Compound & Case & Functional & Remark & Result \\
\hline
Si(111), with one H on each top Si atom, then modified (H replaced by Br: 0.9 per nm²) & recoil ejection of Br from the surface, kick along the outward normal to the Br atom, which has 1 Br-Si bond to the surface and is outermost, 1.15 nm² cell at 0 K & PBEsol on r2SCAN geometries & the same calculation in r2SCAN missed its lab check on differences between elements' cohesive energies & ΔE for removal of neutral Br to infinity (all atoms frozen) 3.89 eV \\
α-cristobalite SiO$_2$(101) at a coverage of 4.9 F/nm² & recoil ejection of O from the surface, kick 50° from the outward normal at a random open azimuth to the O atom, which has 2 O-Si bonds to the surface and lies 1.42 Å below the highest atom, 1.63 nm² cell at 0 K & PBEsol on r2SCAN geometries & not checked against measurements & ΔE for removal of neutral O to infinity (all atoms frozen) 9.66 eV \\